r2SCAN run on triclinic Li2TaSbO6 (space group P-1) (remark: without LO-TO splitting) finished: highest phonon wavenumber at q = 0 (without LO–TO splitting) = 769 cm-1